Simulation summary

* Ga$_{2}$InN$_{3}$ (space group Cmc2$_{1}$): SevenNet-l3i5 (machine-learned potential) formation energy -0.3 eV/atom
* Co$_{12}$MoNb$_{3}$ (space group P4/mmm): SevenNet-0 (machine-learned potential) volume 12 Å³/atom
* WNbS$_{4}$ (space group P$\bar{6}$m2): rVV10 density 5.807 g/cm³, mean distance to the nearest neighbour 2.471 Å, lattice constant a 3.292 Å, lattice constant c 12.34 Å, mean distance from the S site to its 3 nearest neighbours 2.471 Å
* NbPb$_{2}$ScO$_{6}$ (space group Pmm2), uniaxial [010] strain of +1.5%, laterally clamped: MACE-MPA-0+D3(BJ) (machine-learned potential) energy relative to the unstrained cell 2.082 meV/atom, uniaxial stress, positive in tension 3.092 GPa